Calculated properties

r²SCAN gives the Ba(Hf)-W(Hf) associate in monoclinic hafnium dioxide (charge 0) (remark: such values missed their lab check) an O 1s initial-state CLS (binding-energy scale, perfect-crystal reference) of one atom at a distance of 4.2 Å from the defect centre of -0.54 eV.